| formula | symmetry | case | theory | remark | result |
|---|---|---|---|---|---|
| amorphous SiO$_2$ surface with an OH density of 4.1 nm⁻² | - | dicarbonyl(methylcyclopentadienyl)(nitrosyl)molybdenum adsorbed, 1.45 nm² cell | transition-state theory on optB88-vdW//r2SCAN+rVV10 | not checked against measurements; one patch of a glass that a learned potential made; the slab has a lower form | E$_a$(molecular desorption, 250 °C) in the Arrhenius rate law 1.30 eV; base-10 logarithm of the rate constant for desorption of the intact molecule in s⁻¹ at 150 °C 3.7; base-10 logarithm of the rate constant for desorption of the intact molecule in s⁻¹ at 250 °C 6.7; base-10 logarithm of the rate constant for desorption of the intact molecule in s⁻¹ at 350 °C 8.7; base-10 logarithm of the rate constant for desorption of the intact molecule in s⁻¹ at 450 °C 10.1 |
| gas-phase dissociative ionization e⁻ + nPrNH2 → C2H5 + CH2NH2⁺ + 2 e⁻ | - | parent molecule: propylamine | r2SCAN-D4//ωB97X-D3(BJ) | - | thermochemical reaction threshold ΔE(0 K) 9.49 eV |
| SiO2 on Si0.75Ge0.25(110) strained to Si | - | Si dangling bond (backed by three Si, a centre of the Pb family) near the interface, 0.7 Å into the Si0.75Ge0.25 from interface 2, total charge 0, reaction: Si-H → bare Si + H in a nearby bond | HISS | one path at one site in one model; the same calculation in HSE06 missed its lab check | barrier for the forward reaction 3.04 eV; activation energy of the reverse reaction 0.83 eV; energy change of the reaction (products minus reactants) 2.21 eV |
| reaction MoO$_2$Cl$_2$* + H* → MoO$_2$Cl* + HCl* on the Mo(321) surface | - | - | rev-vdW-DF2 | this method puts whole depositions too far uphill | surface reaction energy ΔE, each adsorbate in its own cell 2.11 eV |
| amorphous TiO2 with 4.1 OH per nm² | - | HfCl4 adsorbed on a full inhibitor layer of 3-hexyne (bound by hexyne + H* → C6H11*; 2.7 per nm²), less one molecule per cell,, 1.46 nm² cell, gas at 10 Pa | transition-state theory on r2SCAN+rVV10 | not checked against measurements; one patch of a glass that a learned potential made; with estimated vibrations | log10 of the equilibrium site occupancy (fraction of sites) by the intact molecule at 250 °C, neglecting reactions 0.0 |
| reaction 8 Al(CH3CH(CH2)CH3)3(g) + TaCl5(g) → Al3Ta(s) + 5 Al(CH3CH(CH2)CH3)2Cl(g) + 14 CH3C(CH2)CH3(g) + 7 H2(g) | - | - | RPBE//rev-vdW-DF2 | this method missed its lab check, putting depositions too far uphill | reaction energy (electronic) 3.00 eV; reaction free energy at 200 °C with each gas at 1 bar -11.15 eV; reaction free energy at 300 °C with each gas at 1 bar -13.68 eV; reaction free energy at 400 °C with each gas at 1 bar -16.21 eV |
| N_O defect in a-Ga-Zn-O (Ga/Zn = 5/1) | - | charge -1, as a nitride ion, with N bonded to Ga at 1.89 Å, Ga at 1.90 Å, Ga at 1.99 Å, Ga at 2.18 Å | DFT (r2SCAN) | a learned potential made the glass | highest harmonic vibrational frequency of the defect atoms (host fixed) 766 cm⁻¹; Bader partial charge on that nitrogen -1.62 e |
| L12 ZrIr$_3$ | - | - | DFT (r2SCAN) | not checked against measurements | open Fermi surface sheets as a percentage of total Fermi surface area 38 %; contribution of closed hole sheets to the total Fermi surface area 48 %; closed electron pockets, proportion of FS area 14 % |
| one Cr atom on free-standing monolayer 1H-MoTe2 with one Mo vacancy | - | - | RPBE on r2SCAN+rVV10 geometries | the same calculation in r2SCAN+rVV10 missed its lab check | E$_{sheet}$ + E$_{free}$ atom − E$_{sheet}$+atom at the most stable site 6.67 eV; energy at the penetration transition state, referenced to the free atom -1.98 eV; relative energy of the deepest site (zero: adatom on pristine sheet) -6.02 eV; transition-state energy of through-layer migration, adatom on the pristine layer as reference -1.33 eV |
| Ti substituting for Al at the Σ5 (310)[001] symmetric tilt grain boundary in CsCl-type RuAl | - | one solute atom per 0.84 nm² | DFT-PBEsol | not checked against measurements | ΔW$_{sep}$ per solute atom (Rice-Wang), solute at the most stable site of either fracture surface, negative for embrittlement -0.03 eV |
| bare NiAl(110) | - | intact adsorbed Sn(NMe2)4, coverage 1.08 per nm² | r2SCAN on r2SCAN+rVV10 geometries | partly dissociated, with a bond stretched by over 18% | work function with the adsorbate present 3.45 eV |
| gaseous CH2F | - | name: fluoromethyl radical | binary-encounter-Bethe (BEB) theory on Hartree-Fock orbitals with an ωB97M-V threshold | not checked against measurements | total electron-impact ionization cross section Q$_{ion}$(10 eV) 0.0339 Å²; total electron-impact ionization cross section Q$_{ion}$(12 eV) 0.158 Å²; total electron-impact ionization cross section Q$_{ion}$(15 eV) 0.325 Å²; total electron-impact ionization cross section Q$_{ion}$(20 eV) 0.761 Å²; total electron-impact ionization cross section Q$_{ion}$(30 eV) 1.84 Å²; total electron-impact ionization cross section Q$_{ion}$(50 eV) 2.96 Å² |
| the reaction SiBr2Cl* → SiBrCl* + Br* on Si-terminated NbSi2(10-12) | - | - | optB88-vdW//rev-vdW-DF2 | the same calculation in rev-vdW-DF2 missed its lab check | energy barrier for the surface reaction from the adsorbed initial state 0.16 eV |
| a Si dangling bond (backed by one Ge, one O and one Si) near the interface of HfO2/SiO2 on Si0.75Ge0.25(001) strained to Si | - | 0.6 Å into the Si0.75Ge0.25 from interface 1, the upper (001) face of Si0.75Ge0.25 against SiO2, total charge 0, reaction: Si• + NH3 → Si-NH2 + H | r2SCAN+rVV10 | one path at one site in one model; the bonds that change differ from those named; the released atom ends up bonded, not free; not checked against measurements | energy at the top of the minimum-energy path relative to the unreacted neutral dangling bond and isolated NH$_3$ 0.04 eV |
| Si(100)-(2×1):H (one H on each dimer atom) with 3.4 H per nm² replaced by Br | - | 1.18 nm² cell | HSE06//r2SCAN+rVV10 | r2SCAN+rVV10 missed its lab check on level shifts | highest occupied energy level of the slab with respect to vacuum -6.14 eV; slab E$_C$ relative to the vacuum level -4.31 eV |
| Cl-substituted α-Al$_2$O$_3$(0001) (initially bare, 2.9 O replaced per nm², 2 Cl per replaced O) | - | 1.37 nm² cell | HSE06//r2SCAN+rVV10 | - | ΔE$_{vac}$ vs. the unmodified surface (referenced to the potential deep in the slab) 2.72 eV |
| a free-standing (100) film of 8 cation layers cut from tetragonal (P42/nmc) ZrO2 | - | indexed on a 3.6 × 3.6 × 5.2 Å cell, with 1 NH3 taken up on each face per 37 Å² cell | r2SCAN+rVV10 | not checked against measurements; it may have no barrier to the lower form; sensitive to the arrangement of H; only metastable | interlayer relaxation between cation layers 1 and 2 relative to the bulk (numbered from the surface with the higher vacuum level) -8.8 %; interlayer relaxation between cation layers 2 and 3 relative to the bulk (numbered from the surface with the higher vacuum level) 4.5 %; interlayer relaxation between cation layers 3 and 4 relative to the bulk (numbered from the surface with the higher vacuum level) -2.0 %; interlayer relaxation between cation layers 4 and 5 relative to the bulk (numbered from the surface with the higher vacuum level) 3.1 %; interlayer relaxation between cation layers 5 and 6 relative to the bulk (numbered from the surface with the higher vacuum level) -5.5 %; interlayer relaxation between cation layers 6 and 7 relative to the bulk (numbered from the surface with the higher vacuum level) 12.6 % |
| reaction CH$_2$NC(CH$_3$)NC* + O* → CHNC(CH$_3$)NC* + OH* on the Ir(111) surface | - | - | harmonic transition-state theory on RPBE//rev-vdW-DF2 | - | log10 of the forward rate constant in site⁻¹ s⁻¹ at 200 °C and unit coverages 3.0; log10 of the forward rate constant in site⁻¹ s⁻¹ at 300 °C and unit coverages 4.7; log10 of the forward rate constant in site⁻¹ s⁻¹ at 400 °C and unit coverages 6.0; log₁₀(k_−1/s⁻¹), reverse step, per site with θ = 1 for each reacting adsorbate, T = 300 °C 5.1 |
| Si-doped tetragonal ZrO$_2$ (P42/nmc) with 6.25% of the cation sites substituted | - | clamped to the polar phase's (111) plane at +2% biaxial strain, in its own lowest orientation, one quasi-random Zr30Si2O64 cell | DFT-PBEsol | the same calculation in r2SCAN+rVV10 missed its lab check; the tetragonal cell is distorted, and is tetragonal only on average | average clamped static dielectric constant 31.1; static permittivity normal to the film at fixed strain, with its fourfold axis at about 55° to the film's normal 26.3; lowest principal low-frequency permittivity at constant strain, electronic plus ionic 22.8; ε$_2$^S (static, ε$_1$^S ≤ ε$_2$^S ≤ ε$_3$^S, principal values) 30.4; highest principal static k value at fixed strain 40.1 |
| O-doped coincidence interface between Ru(0001) and Ti(0001) | - | one solute atom per 1.01 nm², matched at 16:13 surface cells, rotated by 13.9°, Ti strained by 2.2% and 2.2% | RPBE | not checked against measurements; an idealized interface, with no sites tried inside the Ti; a lower structure may exist | minimum segregation energy over all sites, relative to an interstitial site in bulk Ru (negative if bound) -5.70 eV |
| the reaction NH2* + O* → NH* + OH* on Si-terminated hexagonal MoSi2(10-11) | - | - | rev-vdW-DF2 | not checked against measurements | surface reaction energy ΔE, each adsorbate in its own cell 0.44 eV |
| Si$_2$Cl$_6$ adsorbed on the clean NiSi(010) surface, indexed in the Pnma setting with b shortest | - | coverage 0.89 per nm², intact | rev-vdW-DF2 | not checked against measurements; may include a relaxation of the slab itself; the thin slab distorts; the surface is metastable, as it has a lower form; at best metastable, as a reacted form is lower in r2SCAN+rVV10 | ΔE$_{ads}$ (negative means binding) -0.62 eV |
| a-Ga$_2$O$_3$ | - | Ga atom (neighbours O at 1.93, 1.94, 2.00 and 2.05 Å; H at 1.65 Å; nearest metal Ga at 2.96 Å; 1.65 Å from the defect) at an O vacancy holding one H (charge +1; as H on metal; the missing O was bonded to 3 Ga; nearest metals Ga at 1.7 Å, Ga at 1.8 Å, Ga at 2.4 Å, Ga at 3.0 Å and Ga at 3.1 Å) | LAK ΔSCF on r2SCAN geometries | not checked against measurements; a learned potential made the glass; includes a lasting rearrangement of the glass; without the cell's charged background, about 0.2 eV higher per unit of positive charge | Ga 2p XPS binding energy shift vs. the mean over Ga atoms in the defect-free film 0.28 eV |
| bare W(110) vs. a-SiO$_2$ (4.1 OH/nm²) | - | initial uptake of (cyclopentadienyl)trimethoxohafnium after the inhibitor aniline (100 Pa; a full layer wherever it stays), precursor at 10 Pa | transition-state theory on r2SCAN+rVV10 (no better than guessing on published processes) | this method missed its lab check on sticking probabilities; first steps on ideal surfaces, not a film's selectivity; one patch of a glass that a learned potential made; the slab has a lower form; this approach missed its lab check on selectivity; uptake on W(110) is rough | base-10 logarithm of the uptake rate on W(110) relative to SiO$_2$ at 150 °C -3.1; base-10 logarithm of the uptake rate on W(110) relative to SiO$_2$ at 250 °C -4.7; base-10 logarithm of the uptake rate on W(110) relative to SiO$_2$ at 350 °C -5.2 |
| m-hafnium oxide | - | C$_{\mathrm{O}}$-Si$_{\mathrm{Hf}}$ complex, charge +3, spin 1/2, on the O site with 3 Hf at a mean 2.08 Å, about C1 symmetry, nucleus: Hf with 7 O at 2.02 to 2.32 Å, 3.35 Å from the atom with the most spin | hybrid DFT (HSE06) | the isotropic part lacks core polarization | Hf-177 isotropic HFCC 10.0 MHz; axial hyperfine constant b of hafnium-177 with A∥ = a + 2b 0.83 MHz |
| SiBrI + Cl channel of gas-phase SiClBrI dissociation | - | - | r2SCAN-D4//ωB97X-D3(BJ) | not checked against measurements | bond dissociation energy at 0 K 3.17 eV |
| ZB gallium arsenide | - | V$_{\mathrm{As}}$-H$_{\mathrm{i}}$ complex, charge -1, spin 1/2, about C1 symmetry, nucleus: Ga with 4 As at 2.45 to 2.46 Å, 4.13 Å from the atom with the most spin | PBEsol on HSE06 geometries | this charge is never the stable one | site spin magnetisation (Voronoi-cell integration) 0.029 electrons |
| gaseous Si(NHSiMe3) | - | name: (trimethylsilylamido)silicon | ωB97X-D3(BJ) | - | zero-point energy correction 3.477 eV |
| the reaction CCC(C)CCHC(C)O* → CCC(C)CCHCO* + C* on Ru(10-11) | - | - | harmonic transition-state theory on optB88-vdW//rev-vdW-DF2 | the same calculation in rev-vdW-DF2 missed its lab check on barriers | log₁₀ of the forward rate constant k$_f$ (s⁻¹) at 200 °C 4.1; log₁₀ of the forward rate constant k$_f$ (s⁻¹) at 300 °C 5.7; log₁₀ of the forward rate constant k$_f$ (s⁻¹) at 400 °C 6.9; log₁₀(k_−1/s⁻¹), reverse step, per site with θ = 1 for each reacting adsorbate, T = 300 °C 1.7 |
| CaHg3 | P63/mmc | r2SCAN structure | PBEsol + Boltzmann transport with a constant mean free path | not checked against measurements | transverse orbital magnetoresistance Δρ/ρ at Bλ = 100 T nm (averaged over three axes) 4.7 %; transverse orbital magnetoresistance Δρ/ρ at Bλ = 1000 T nm (averaged over three axes) 79 %; orbital Δρ/ρ (B ∥ I, three-axis average, Bℓ = 100 T nm) 2.6 %; orbital Δρ/ρ (B ∥ I, three-axis average, Bℓ = 1000 T nm) 38 % |
| gaseous tris(N,N'-diisopropylformamidinato)yttrium (Y(iPr-fmd)3) | - | C atom (bonded to 3 H and C; one of 12 alike), isolated molecule | r2SCAN ΔSCF on r2SCAN+rVV10 geometries | its lab check passed, but lacked some of these elements | C 1s binding energy (referenced to the vacuum level, calibrated to one measured line) 289.88 eV; C 1s CLS relative to C coordinated to 4 H in an isolated CH$_4$ molecule -0.96 eV; initial-state component of the C 1s binding energy shift with respect to C coordinated by 4 H atoms in gaseous CH$_4$ 0.05 eV; final-state contribution to the C 1s core-level shift relative to C bonded to 4 H in gas-phase CH$_4$ -1.01 eV |
| amorphous multicomponent oxide with In, Ga and Zn cations in a mole ratio of 1:3:2 | - | O vacancy (charge +1; the missing O was bonded to 2 Ga and 1 Zn; nearest metals Zn at 2.0 Å, Ga at 2.3 Å, Ga at 2.4 Å, Ga at 3.0 Å and In at 3.4 Å) | DFT (r2SCAN) | not checked against measurements; a learned potential made the glass; this form is never the stable one in HSE06 | rms EPR linewidth ΔB$_{rms}$ (whole pattern, In, Ga and H hyperfine structure) 257.4 mT; standard deviation of the full EPR spectrum due to In, Ga and H hyperfine splittings excluding the largest-contributing nucleus 31.7 mT; participation ratio (PR) of the spin density as a fraction of a roughly 170-atom cell 0.052 |